Simulation summary

Formula  Symmetry  Functional  Result
hexagonal Hf3NiPd2Ga3  No. 174  r²SCAN  avg. Bader vol. (Hf) 14.0 Å3; avg. Bader vol. (Ni) 16.9 Å3; avg. Bader vol. (Pd) 20.3 Å3; avg. Bader vol. (Ga) 16.1 Å3
monoclinic DyMoO4F  No. 14  r²SCAN  avg. Bader vol. (Dy) 12.8 Å3; avg. Bader vol. (Mo) 10.2 Å3; avg. Bader vol. (O) 15.0 Å3; avg. Bader vol. (F) 13.9 Å3
rhombohedral Ca3Ni7C2  No. 166  r²SCAN  avg. Bader vol. (Ca) 12.6 Å3; avg. Bader vol. (Ni) 14.5 Å3; avg. Bader vol. (C) 8.7 Å3
monoclinic MnCrSnCl6  No. 9  r2SCAN+U+rVV10  avg. Bader vol. (Mn) 11.3 Å3; avg. Bader vol. (Cr) 11.5 Å3; avg. Bader vol. (Sn) 23.0 Å3; avg. Bader vol. (Cl) 29.6 Å3
tetragonal palladium(II) sulfide  No. 131  r²SCAN  avg. Bader vol. (Pd) 18.7 Å3; avg. Bader vol. (S) 19.0 Å3
monoclinic AuC3NH5Cl  No. 11  r2SCAN+rVV10  avg. Bader vol. (N) 15.2 Å3; avg. Bader vol. (H) 6.0 Å3; avg. Bader vol. (Au) 27.3 Å3; avg. Bader vol. (C) 9.3 Å3; avg. Bader vol. (Cl) 29.5 Å3
IrZn6  Cmmm  r²SCAN  avg. Bader vol. (Ir) 20.8 Å3; avg. Bader vol. (Zn) 13.8 Å3
orthorhombic SrPd2Ga4  No. 62  r²SCAN  avg. Bader vol. (Sr) 19.4 Å3; avg. Bader vol. (Pd) 22.2 Å3; avg. Bader vol. (Ga) 17.5 Å3
tetragonal CaNi12  No. 139  r²SCAN  avg. Bader vol. (Ca) 11.7 Å3; avg. Bader vol. (Ni) 11.9 Å3
monoclinic TlHgBr2F  No. 11  r2SCAN+rVV10  avg. Bader vol. (Tl) 29.5 Å3; avg. Bader vol. (Hg) 20.8 Å3; avg. Bader vol. (Br) 34.7 Å3; avg. Bader vol. (F) 14.3 Å3
Co5FeS8  F-43m  r²SCAN  avg. Bader vol. (Co) 9.8 Å3; avg. Bader vol. (Fe) 12.7 Å3; avg. Bader vol. (S) 18.9 Å3
Mn4Ga2CN  P-3m1  r²SCAN  avg. Bader vol. (Mn) 10.1 Å3; avg. Bader vol. (Ga) 17.0 Å3; avg. Bader vol. (C) 9.8 Å3; avg. Bader vol. (N) 10.1 Å3
rhombohedral Na3EuF6  No. 148  r²SCAN  avg. Bader vol. (Na) 8.2 Å3; avg. Bader vol. (Eu) 15.8 Å3; avg. Bader vol. (F) 18.1 Å3
orthorhombic Ti5Ga2As2  No. 64  r²SCAN  avg. Bader vol. (Ti) 11.4 Å3; avg. Bader vol. (Ga) 20.8 Å3; avg. Bader vol. (As) 24.5 Å3
Ni5SiBi  P4/mmm  r²SCAN  avg. Bader vol. (Ni) 12.3 Å3; avg. Bader vol. (Si) 10.8 Å3; avg. Bader vol. (Bi) 18.4 Å3
trigonal Ni2ZnAl2  No. 164  r²SCAN  avg. Bader vol. (Ni) 19.5 Å3; avg. Bader vol. (Zn) 12.9 Å3; avg. Bader vol. (Al) 7.9 Å3